DFT results

Formula & Space group & System & observed & Theory & Remark & Result \\
\hline
Ga$_{2}$SbAs & Cm & - & GaAs0.5Sb0.5 (alloy, F-43m): band gap 0.81 eV & SCAN+rVV10 & - & calculated band gap 0.00 eV \\
Cu5SbAs2Se8 & P1 & middle pair & - & HSE06 hybrid DFT & doubtful: it includes the strain energy of another functional's geometry & interaction energy of the pair (negative for attraction) -1.506 eV \\
Zr6FeBi2 & P31m & neutral Zr-on-Bi antisite, 27-atom cell & - & r2SCAN meta-GGA & - & density of states within about 0.4 eV of the Fermi level 0.972 states/eV per atom \\
IrRh5Al8 & P2/m & - & - & BEEF-vdW & - & density of states within about 0.4 eV of the Fermi level 0.438 states/eV per atom; energy of mixing from Ir3Al4 and Rh3Al4 in the R-3m structure 9.207 meV/atom \\
stannite-type copper zinc tin sulphide & - & substitutional Pd impurity at the Sn site, site fraction 1/4 & - & r2SCAN meta-GGA & - & substitution energy 1.60 eV \\
Sc$_{2}$MnNi$_{3}$ & P6$_{3}$/mmc & - & - & DFT (PBEsol) & - & density of states within about 0.4 eV of the Fermi level 0.829 states/eV per atom; spin polarisation near the Fermi level -20.23 %; largest spin moment on one atom 2.506 μB; magnetocrystalline anisotropy (positive for an easy axis) -0.096 meV/atom; magnetocrystalline anisotropy per volume (positive for an easy axis) -1.136 MJ/m³; orbital moment of the most magnetic element 0.015 μB \\
AgCu2I2Br2 & Cmm2 & - & - & BLYP & - & calculated band gap 0.00 eV \\
In$_{2}$AsSb & Pmc2$_{1}$ & - & - & r2SCAN meta-GGA & - & shear modulus (Hill average) 24.76 GPa; Young's modulus (Hill average) 63.68 GPa; Poisson's ratio (Hill average) 0.286; Vickers hardness (empirical estimate) 3.739 GPa; longitudinal speed of sound in a polycrystal 3.849 km/s; transverse speed of sound in a polycrystal 2.108 km/s \\